Simulation summary

a-InGaZnO₄ (cooling rate 270 K/ps), O atom (neighbours Ga at 1.80 Å (which has 4 O), Ga at 1.94 Å (4 O), In at 2.11 Å (5 O)), defect-free, quenched sample 6, rearranged to a lower form, 1 eV broadening, energy scale calibrated to ZnO's measured peak; r2SCAN with half a core hole (remark: not checked against measurements; a learned potential made the glass); X-ray absorption cross-section σ at O K-edge peak 1 of 3: 1.10 Mb; O K-edge absorption cross section at the 2nd of 3 peaks: 1.04 Mb; oxygen K-edge X-ray absorption cross section at peak 3 of 3: 0.51 Mb
glassy In₂O₃, mean spectrum of 8 random O atoms, defect-free, quenched sample 5, 1 eV broadening, energy scale calibrated to ZnO's measured peak; LAK with a full core hole on r2SCAN geometries (remark: not checked against measurements; a learned potential made the glass); X-ray absorption cross-section σ at O K-edge peak 1 of 2: 1.01 Mb; O K-edge absorption cross section at the 2nd of 2 peaks: 0.63 Mb